First-principles data

| Compound | Theory | Remark | Result |
|---|---|---|---|
| amorphous Hf19.1Ta12.2O68.7 | r2SCAN+rVV10 | a learned potential made the glass | density 8.853 g/cm³; Young's modulus 129 GPa; mean coordination of the cations 6.25; mean bond length 2.065 Å; formation energy -3.44 eV/atom |
| amorphous Ge20.7Bi10.5Ti3.9O64.9 | r2SCAN+rVV10 | a learned potential made the glass | density 5.611 g/cm³; Young's modulus 59.7 GPa; mean coordination of the cations 4.84; mean bond length 1.993 Å; formation energy -1.82 eV/atom |
| amorphous Hf16.5Si9.4Ta6.5O67.7 | r2SCAN+rVV10 | a learned potential made the glass | density 6.869 g/cm³; Young's modulus 105 GPa; mean coordination of the cations 5.44; mean bond length 1.970 Å; formation energy -3.32 eV/atom |
| amorphous germanium-arsenic-selenium (13 at.% Ge, 16 at.% As and 71 at.% Se) | r2SCAN+rVV10 | a learned potential made the glass | density 4.280 g/cm³; Young's modulus 13.9 GPa; mean coordination 2.42; mean bond length 2.394 Å; formation energy -0.0879 eV/atom |
| amorphous Zn27.3In9.2Sn7.5O56 | r2SCAN+rVV10 | a learned potential made the glass | density 6.159 g/cm³; Young's modulus 107 GPa; mean coordination of the cations 4.80; mean bond length 2.045 Å; formation energy -1.65 eV/atom |
| amorphous copper-tungsten-zirconium (72 at.% Cu, 16 at.% W and 12 at.% Zr) | r2SCAN meta-GGA | a learned potential made the glass | density 10.37 g/cm³; mean coordination 12.2; mean bond length 2.681 Å; formation energy 0.147 eV/atom |
| amorphous Ta24.6Si4.7O70.8 | r2SCAN+rVV10 | a learned potential made the glass | density 6.430 g/cm³; Young's modulus 79.1 GPa; mean coordination of the cations 5.20; mean bond length 1.900 Å; formation energy -3.00 eV/atom |
| amorphous SbSe | r2SCAN+rVV10 | a learned potential made the glass | density 5.417 g/cm³; Young's modulus 21.7 GPa; mean coordination 2.64; formation energy -0.127 eV/atom |
| amorphous Al18.8Si11.2B10O48.6N11.4 | r2SCAN+rVV10 | a learned potential made the glass | density 2.542 g/cm³; Young's modulus 93.7 GPa; mean coordination of the cations 3.90; mean bond length 1.689 Å; formation energy -2.54 eV/atom |
| amorphous Si36.7B4.1O19N40.3 | r2SCAN+rVV10 | a learned potential made the glass | density 2.848 g/cm³; Young's modulus 200 GPa; mean coordination of the cations 3.91; mean bond length 1.694 Å; formation energy -1.55 eV/atom |
| amorphous germanium-antimony-selenium (16 at.% Ge, 11 at.% Sb and 73 at.% Se) | r2SCAN+rVV10 | a learned potential made the glass | density 4.559 g/cm³; Young's modulus 16.1 GPa; mean coordination 2.45; mean bond length 2.448 Å; formation energy -0.134 eV/atom |
| amorphous Hf25.8Y4.6Al3.2Si1.8O60.8N3.9 | r2SCAN+rVV10 | a learned potential made the glass | density 8.190 g/cm³; Young's modulus 137 GPa; mean coordination of the cations 6.12; mean bond length 2.104 Å; formation energy -3.54 eV/atom |
| amorphous Hf20.8Y12.9Al2.2O64.2 | r2SCAN+rVV10 | a learned potential made the glass | density 7.704 g/cm³; Young's modulus 131 GPa; mean coordination of the cations 6.36; mean bond length 2.170 Å; formation energy -3.77 eV/atom |
| amorphous In17.6Sn16.5Ga2.6O63.3 | r2SCAN+rVV10 | a learned potential made the glass | density 6.657 g/cm³; Young's modulus 118 GPa; mean coordination of the cations 5.70; mean bond length 2.100 Å; formation energy -1.78 eV/atom |
| amorphous antimony-tellurium-selenium (30 at.% Sb, 65 at.% Te and 5 at.% Se) | r2SCAN+rVV10 | a learned potential made the glass | density 5.872 g/cm³; Young's modulus 21.1 GPa; mean coordination 2.66; mean bond length 2.901 Å; formation energy 0.0131 eV/atom |
| amorphous Si21.4La14.3O64.3 | r2SCAN+rVV10 | a learned potential made the glass | density 4.252 g/cm³; Young's modulus 69.8 GPa; mean coordination of the cations 5.35; mean bond length 2.123 Å; formation energy -3.32 eV/atom |
| amorphous In26.3Mg12.3Ga3.8O57.5 | r2SCAN+rVV10 | a learned potential made the glass | density 5.888 g/cm³; Young's modulus 116 GPa; mean coordination of the cations 5.27; mean bond length 2.103 Å; formation energy -2.06 eV/atom |
| amorphous Co70B15Nb8Zr7 | r2SCAN meta-GGA | a learned potential made the glass | density 8.309 g/cm³; mean coordination 12.2; mean bond length 2.525 Å; formation energy -0.0376 eV/atom |
| amorphous Si25.6Ba12.1Mg5.6O32.3N24.4 | r2SCAN+rVV10 | a learned potential made the glass | density 3.846 g/cm³; Young's modulus 83.0 GPa; mean coordination of the cations 5.08; mean bond length 2.223 Å; formation energy -2.25 eV/atom |
| amorphous Fe72P20Ta8 | r2SCAN meta-GGA | a learned potential made the glass | density 8.219 g/cm³; mean coordination 12.2; mean bond length 2.596 Å; formation energy -0.133 eV/atom |
| amorphous Ta57La43 oxide | r2SCAN+rVV10 | a learned potential made the glass | density 7.246 g/cm³; Young's modulus 81.5 GPa; mean coordination of the cations 6.53; mean bond length 2.242 Å; formation energy -3.39 eV/atom |
| amorphous Ti16.7Si11.3Zr5.3O66.7 | r2SCAN+rVV10 | a learned potential made the glass | density 3.537 g/cm³; Young's modulus 98.2 GPa; mean coordination of the cations 4.99; mean bond length 1.874 Å; formation energy -3.22 eV/atom |
| amorphous Si21.3P7.5Al3.9O67.3 | r2SCAN+rVV10 | a learned potential made the glass | density 2.340 g/cm³; Young's modulus 63.2 GPa; mean coordination of the cations 4.04; mean bond length 1.616 Å; formation energy -2.82 eV/atom |
| amorphous germanium-arsenic-antimony-selenium (25 at.% Ge, 14 at.% As, 17 at.% Sb and 44 at.% Se) | r2SCAN+rVV10 | a learned potential made the glass | density 4.923 g/cm³; Young's modulus 26.1 GPa; mean coordination 2.87; mean bond length 2.524 Å; formation energy -0.0902 eV/atom |
| amorphous Co51P25Si13Fe11 | r2SCAN meta-GGA | a learned potential made the glass | density 7.084 g/cm³; mean coordination 10.9; mean bond length 2.458 Å; formation energy -0.242 eV/atom |
| amorphous In82Zn11Ge7 oxide | r2SCAN+rVV10 | a learned potential made the glass | density 6.726 g/cm³; Young's modulus 110 GPa; mean coordination of the cations 5.50; mean bond length 2.133 Å; formation energy -1.77 eV/atom |
| amorphous germanium-antimony-selenium (29 at.% Ge, 34 at.% Sb and 37 at.% Se) | r2SCAN+rVV10 | a learned potential made the glass | density 5.299 g/cm³; Young's modulus 30.1 GPa; mean coordination 2.97; mean bond length 2.617 Å; formation energy -0.0468 eV/atom |
| amorphous Ge33Se44S23 | r2SCAN+rVV10 | a learned potential made the glass | density 3.703 g/cm³; Young's modulus 16.4 GPa; mean coordination 2.65; mean bond length 2.329 Å; formation energy -0.226 eV/atom |
| amorphous Co79Fe11Y10 | r2SCAN meta-GGA | a learned potential made the glass | density 7.960 g/cm³; mean coordination 12.4; mean bond length 2.617 Å; formation energy 0.0354 eV/atom |
| amorphous gallium-arsenic-selenium (17 at.% Ga, 24 at.% As and 59 at.% Se) | r2SCAN+rVV10 | a learned potential made the glass | density 4.487 g/cm³; Young's modulus 19.7 GPa; mean coordination 2.75; mean bond length 2.424 Å; formation energy -0.267 eV/atom |
| amorphous Si39.5O23.6N36.9 | r2SCAN+rVV10 | a learned potential made the glass | density 2.824 g/cm³; Young's modulus 185 GPa; mean coordination of the cations 4.01; mean bond length 1.707 Å; formation energy -1.67 eV/atom |
| amorphous tin-tellurium-selenium (13 at.% Sn, 82 at.% Te and 5 at.% Se) | r2SCAN+rVV10 | a learned potential made the glass | density 5.869 g/cm³; Young's modulus 20.8 GPa; mean coordination 2.56; mean bond length 2.889 Å; formation energy 0.0332 eV/atom |